At the r2SCAN+rVV10 level, C18H15N3O4 [P-1] shows an energy offset between the first and second valence bands of 0.03 eV.
According to r2SCAN+rVV10, FrLi₂P [Pmmn] has an energy offset between the first and second valence bands of 0.08 eV.
At the r2SCAN meta-GGA level, RbPaGeO₅ [C2/c] shows an energy offset between the first and second valence bands of 0.20 eV.
At the r2SCAN meta-GGA level, NaYO₂ [C2/c] shows an energy offset between the first and second valence bands of 0.00 eV.
At the r2SCAN+rVV10 level, Cs₂KCu₃P₂ [R3̄m] shows an energy offset between the first and second valence bands of 0.14 eV.
According to r2SCAN+rVV10, Ga₂GeBr₈ [C2/m] has an energy offset between the first and second valence bands of 0.51 eV.
At the r2SCAN+rVV10 level, BaSmCuSe₂S [Cmcm] shows an energy offset between the first and second valence bands of 0.03 eV.
At the r2SCAN meta-GGA level, Ba₄Ce₃O₁₀ [I4/mmm] shows an energy offset between the first and second valence bands of 0.00 eV.
At the r2SCAN+rVV10 level, Fr₄TlBr₅ [I4] shows an energy offset between the first and second valence bands of 0.55 eV.
According to r2SCAN meta-GGA, CsOH·2H₂O [Pca2₁] has an energy offset between the first and second valence bands of 0.00 eV.
At the r2SCAN+rVV10 level, RbCuTe [C2/m] shows an energy offset between the first and second valence bands of 0.76 eV.
According to r2SCAN meta-GGA, Ca₃SeF₃ [R3̄] has an energy offset between the first and second valence bands of 2.76 eV.
At the r2SCAN meta-GGA level, Ba₃Sc₂H₂O₅ [I4/mmm] shows an energy offset between the first and second valence bands of 0.00 eV.
According to r2SCAN+rVV10, Ba₈AsP₃Cl₄ [R3̄m] has an energy offset between the first and second valence bands of 0.00 eV.
At the r2SCAN+rVV10 level, C15H14O7 [P21] shows an energy offset between the first and second valence bands of 0.00 eV.
According to r2SCAN meta-GGA, RbSc(CO₃)₂ [C2/c] has an energy offset between the first and second valence bands of 0.00 eV.